First-principles data

Compound	System	Theory	Remark	Standard-state reduction potential referenced to SHE [V]
[WOF2(OH)(H2O)2]/[WF2(OH)3(H2O)]⁻ couple in aqueous solution	-	r2SCAN-D4/SMD//B3LYP-D4 with 12 explicit outer waters	the method's mean absolute error on like measurements is 0.30 V	-1.29
aqueous half-reaction [GeCl2(OH)2(H2O)] + 2 e⁻ ⇌ [GeCl2(OH)2]²⁻ + H2O	-	ωB97M-V/C-PCM//B3LYP-D4 with no outer waters and a literature proton hydration energy	the same calculation in ωB97M-V/SMD missed its lab check	-0.23
the aqueous half-reaction [GeF(OH)5]²⁻ + 2 H⁺ + 2 e⁻ ⇌ [GeOF(OH)]²⁻ + 3 H2O	-	r2SCAN-D4/SMD//B3LYP-D4 with no outer waters	the same calculation in ωB97M-V/SMD missed its lab check; the method's mean absolute error on like measurements is 0.26 V	-0.53
electrode half-reaction [WOF2(OH)(H2O)2] + H⁺ + e⁻ = [WF2(OH)2(H2O)2] in water	-	LC-ωPBE-D3(BJ)/SMD//B3LYP-D4 with no outer waters	the same calculation in ωB97M-V/SMD missed its lab check; the method's mean absolute error on like measurements is 0.44 V	-0.66
[VOCl2(OH)(H2O)]⁻ + H2O + H⁺ + e⁻ ⇌ [VCl2(OH)2(H2O)2]⁻ couple in water	-	r2SCAN-D4/SMD//B3LYP-D4 with 12 explicit outer waters	the method's mean absolute error on like measurements is 0.30 V	0.12
the aqueous half-reaction [WO2Cl2(OH)2]²⁻ + H⁺ + e⁻ ⇌ [WOCl2(OH)3]²⁻	-	PBE0-D3(BJ)/SMD//B3LYP-D4 with 12 explicit outer waters	the method's mean absolute error on like measurements is 0.19 V	-0.48
aqueous half-reaction [SbF4(OH)2]⁻ + 2 H⁺ + 2 e⁻ ⇌ [SbF4(H2O)]⁻ + H2O	-	LC-ωPBE-D3(BJ)/SMD//B3LYP-D4 with no outer waters	the same calculation in ωB97M-V/SMD missed its lab check; the method's mean absolute error on like measurements is 0.44 V	0.40
the aqueous half-reaction [VOF3(H2O)]⁻ + H2O + H⁺ + e⁻ ⇌ [VF3(OH)(H2O)2]⁻	-	PBE0-D3(BJ)/SMD//B3LYP-D4 with 12 explicit outer waters	the method's mean absolute error on like measurements is 0.19 V	0.28
aqueous half-reaction [Cu(C4H2O4)(H2O)3] + e⁻ ⇌ [Cu(C4H2O4)(H2O)2]⁻ + H2O	ligand, in any protonation state: maleate	PBE0-D3(BJ)/SMD//B3LYP-D4 with no outer waters and a literature proton hydration energy	the same calculation in ωB97M-V/SMD missed its lab check; the method's mean absolute error on like measurements is 0.38 V	-0.02
aqueous half-reaction [Ti(NH3)(H2O)6]⁴⁺ + e⁻ ⇌ [Ti(NH3)(H2O)5]³⁺ + H2O	-	ωB97M-V/SMD//B3LYP-D4 with no outer waters and a literature proton hydration energy	this method missed its lab check; the method's mean absolute error on like measurements is 0.49 V	2.45
reduction [CeF3(H2O)5]⁺ + e⁻ = [CeF3(H2O)4] + H2O in aqueous solution	-	r2SCAN-D4/SMD//B3LYP-D4 with no outer waters and a literature proton hydration energy	the same calculation in ωB97M-V/SMD missed its lab check; the method's mean absolute error on like measurements is 0.26 V; Ce's f orbital was held fixed, which can move it by several kJ/mol	0.07
aqueous half-reaction [Ru(NH3)6(H2O)]⁴⁺ + e⁻ ⇌ [Ru(NH3)6]³⁺ + H2O	-	r2SCAN-D4/SMD//B3LYP-D4 with 12 explicit outer waters	the method's mean absolute error on like measurements is 0.30 V	1.55
aqueous half-reaction [GeF(OH)3(H2O)] + 2 H⁺ + 2 e⁻ ⇌ [GeF(OH)(H2O)] + 2 H2O	-	PBE0-D3(BJ)/SMD//B3LYP-D4 with 12 explicit outer waters	the method's mean absolute error on like measurements is 0.19 V	-0.17
the aqueous half-reaction [WOCl2(OH)(H2O)2] + e⁻ ⇌ [WCl2(OH)3(H2O)]⁻	-	PBE0-D3(BJ)/SMD//B3LYP-D4 with 12 explicit outer waters	the method's mean absolute error on like measurements is 0.19 V	-0.80
aqueous-phase redox equilibrium [Co(C2O4)(H2O)4]⁺ + e⁻ ⇌ [Co(C2O4)(H2O)4]⁰	ligand, in any protonation state: oxalate	LC-ωPBE-D3(BJ)/SMD//B3LYP-D4 with no outer waters and a literature proton hydration energy	the same calculation in ωB97M-V/SMD missed its lab check; the method's mean absolute error on like measurements is 0.44 V	1.82
aqueous [VF5(H2O)]⁰/⁻ redox couple	-	ωB97M-V/SMD//B3LYP-D4 with no outer waters and a literature proton hydration energy	this method missed its lab check; the method's mean absolute error on like measurements is 0.49 V	2.61
aqueous-phase redox equilibrium [CuF2(H2O)4]⁺ + e⁻ ⇌ [CuF2(H2O)4]⁰	-	ωB97M-V/C-PCM//B3LYP-D4 with no outer waters and a literature proton hydration energy	the same calculation in ωB97M-V/SMD missed its lab check	3.29
aqueous half-reaction [As(HPO4)(OH)4]⁻ + 2 e⁻ ⇌ [AsO(PO4)(OH)]³⁻ + 2 H2O	ligand, in any protonation state: phosphate	PBE0-D3(BJ)/SMD//B3LYP-D4 with no outer waters and a literature proton hydration energy	the same calculation in ωB97M-V/SMD missed its lab check; the method's mean absolute error on like measurements is 0.38 V	-0.26
the aqueous half-reaction [Cu(C5H8NO2)(H2O)4]⁺ + e⁻ ⇌ [Cu(C5H8NO2)(H2O)] + 3 H2O	ligand, in any protonation state: L-prolinate	r2SCAN-D4/SMD//B3LYP-D4 with no outer waters and a literature proton hydration energy	the same calculation in ωB97M-V/SMD missed its lab check; the method's mean absolute error on like measurements is 0.26 V	-0.16
the aqueous half-reaction [Ce(SO4)(H2O)7]²⁺ + e⁻ ⇌ [Ce(SO4)(H2O)7]⁺	ligand, in any protonation state: sulfate	r2SCAN-D4/SMD//B3LYP-D4 with no outer waters and a literature proton hydration energy	the same calculation in ωB97M-V/SMD missed its lab check; the method's mean absolute error on like measurements is 0.26 V; Ce's f orbital was held fixed, which can move it by several kJ/mol	1.11
the aqueous half-reaction [Mn(NH3)5(H2O)]³⁺ + e⁻ ⇌ [Mn(NH3)5(H2O)]²⁺	-	r2SCAN-D4/SMD//B3LYP-D4 with no outer waters and a literature proton hydration energy	the same calculation in ωB97M-V/SMD missed its lab check; the method's mean absolute error on like measurements is 0.26 V	0.56